Computed values

Calculations on the (010) facet of IrPtGeSi (P21/m, no. 11) (7.3-Å-thick slab) with GGA-PBE yield a γ_surf of 1.60 J/m2. Calculations on Zr2NbN3 (P-3m1, no. 164) with GGA-PBE yield an electronic DOS in a window of about ±0.4 eV centered on the Fermi energy of 0.359 states/eV per atom. Calculations on a neutral Bi-site vacancy (VBi) in CuBiOTe (P4/nmm, no. 129) (pure-element reservoirs, 32-atom supercell) with MACE-MPA-0 (machine-learned potential) yield a defect formation enthalpy ΔHf of 0.25 eV. Calculations on a K atom occupying a Ca lattice site (KCa) in Na2CaOF2 (P4/mmm, no. 123) (1 in every 4, with +1% equibiaxial strain parallel to (001) in the ordered crystal's frame) with GGA-PBEsol (remark: doubtful) yield a cell spin magnetic moment of 0.999 μB. With GGA-PBEsol, we obtain for the (001) facet of Ni3Al4 (C2/m, no. 12) (18.6-Å-thick slab) a theoretical E_gap of 0.00 eV. With GGA-PBEsol, we obtain for the (11-20) facet of InAl3N4 (P3m1, no. 156) (6.4-Å-thick slab) a mean NN distance of 1.860 angstrom, a film thickness t from the outermost nuclear positions of 5.400 angstrom and a smallest interatomic separation of 1.782 angstrom. With GGA-PBEsol, we obtain for a film with its surfaces parallel to the (10-10) planes of CdTe (approximately 12 Å thick, with S on the outermost Te sites) an electron affinity χ of 4.72 eV. Calculations on the (110) surface of NbP (I41md) (8.2 Å film) with GGA-PBEsol yield a γ_surf of 2.50 J/m2. With GGA-PBEsol, we obtain for the (10-10) facet of TaNbN2 (P-3m1, no. 164) (10.0-Å-thick slab) a mean NN distance of 2.158 angstrom, a film thickness t from the outermost nuclear positions of 8.755 angstrom and a smallest interatomic separation of 2.072 angstrom. With LDA, we obtain for a neutral O vacancy in InLiO (Cmmm) (under -0.8% of biaxial strain in the (110) plane (on the ordered crystal's own axes), 24-atom cell, from the pure elements) a defect formation enthalpy ΔHf of 2.47 eV. Calculations on a two-dimensional (2D) nanosheet of CuI (P3m1, no. 156) (2 layers thick) with LDA yield an electron effective mass m* of 0.27 m_0. With GGA-PBE, we obtain for the (11-20) facet of Ga2NAs (R3m, no. 160) (3.6-Å-thick slab) a mean NN distance of 2.012 angstrom, a film thickness t from the outermost nuclear positions of 2.868 angstrom and a smallest interatomic separation of 1.872 angstrom. With LDA, we obtain for the (100) surface of V2RuCoGe2 (Pmn21) (9.4 Å film) (remark: doubtful: it includes the strain energy of another functional's geometry) a γ_surf of 2.20 J/m2. Calculations on a two-dimensional (2D) nanosheet of alpha-PtO2 (P63mc, no. 186) (3 layers thick) with LDA (remark: doubtful) yield an electron affinity χ of 5.93 eV. With PET-MAD-S 1.6 (machine-learned potential), we obtain for the (111) facet of Tl2SnCl6 (Fm-3m, no. 225) (17.8-Å-thick slab) a γ_surf of 0.08 J/m2. Calculations on AlBN2 (Amm2, no. 38) with r2SCAN+rVV10 (remark: doubtful: the cell and its end members may not have kept one structure) yield an energy relative to the composition-weighted average of BN and AlN in their P-6m2 forms of 211.6 meV atom⁻¹. Calculations on the (11-20) surface of SiC2 (P-3m1) (4.4 Å film) with PET-MAD-S 1.6 (machine-learned potential) yield a γ_surf of 2.13 J/m2. With r2SCAN+rVV10, we obtain for NaBiH6 (R-3, no. 148) an electronic DOS in a window of about ±0.4 eV centered on the Fermi energy of 0.051 states/eV per atom. With r²SCAN, we obtain for GdSc2InO6 (P-3m1) a net magnetic moment μ of 0.70 μ_B/atom. Calculations on the (10-11) surface of hexagonal-diamond Ge (P63/mmc) (7.7 Å film, hydrogen-capped) with HSE yield a theoretical minimum vertical band gap of 1.685 eV. Calculations on Sr2Ir3O8 (R-3m, no. 166) with GGA-PBEsol (remark: doubtful: the average over energy may be far from the value at the Fermi level itself, and can even change the other way) yield an electronic DOS in a window of about ±0.4 eV centered on the Fermi energy of 0.459 states/eV per atom. Calculations on the (11-20) facet of WC-type MoN (4.3-Å-thick slab) with r²SCAN yield a γ_surf of 2.22 J/m2. With SevenNet-l3i5 (machine-learned potential), we obtain for the (100) surface of HfZrO4 (Pmmn) (3.5 Å film) a γ_surf of 0.81 J/m2. Calculations on the (11-20) facet of Sc2InAlN4 (P3m1, no. 156) (5.2-Å-thick slab) with HSEsol yield a theoretical E_gap of 2.16 eV. With LDA, we obtain for a neutral Al-on-As antisite defect (AlAs) in GaAlAsSb (R3m, no. 160) (pure-element reservoirs, 28-atom supercell) (remark: doubtful: it includes the strain energy of another functional's geometry) a defect formation enthalpy ΔHf of 2.66 eV. Calculations on ZrSi3O8 (Cmmm, no. 65) with rSCAN (remark: doubtful: it includes the strain energy of another functional's geometry) yield an E_form of -2.95 eV/atom. With MACE-MPA-0 (machine-learned potential), we obtain for a neutral Mo-on-Se antisite defect (MoSe) (next to 3 W) in WMoSe4 (P-6m2, no. 187) (pure-element reservoirs, 24-atom supercell) (remark: doubtful: it includes the strain energy of another functional's geometry) a defect formation enthalpy ΔHf of 4.14 eV. Calculations on a neutral Mo-site vacancy (VMo) in HfMoCN (P3m1, no. 156) (36-atom supercell) with GGA-PBE yield an average outward breathing displacement of the defect's nearest neighbours of 0.103 angstrom and a maximum host-atom displacement of 0.147 angstrom. With EAM (force field), we obtain for Ni2PtFe3 (C2/m, no. 12) a transverse wave speed cT in a polycrystalline solid of 1.952 km/s and a Debye temperature derived from elastic moduli of 291.9 K. Calculations on a Ca atom occupying a Sr lattice site (CaSr) in Sr2TiFeO6 (Fm-3m, no. 225) (1 in every 8 substituted) with r²SCAN yield a lattice parameter a of 7.727 angstrom, a mean distance between the dopant and its 12 nearest neighbours of 2.709 angstrom and a lattice volume change on a per-atom basis of -0.592 %. Calculations on the (010) surface of Ge5Si (Imm2) (18.2 Å film, hydrogen-capped) with optB88-vdW yield a theoretical E_gap of 0.50 eV. Calculations on a neutral Si-site vacancy (VSi) in TiSiO4 (P-6m2, no. 187) (pure-element reservoirs, 36-atom supercell) with MACE-MPA-0 (machine-learned potential) yield a defect formation enthalpy ΔHf of 15.66 eV.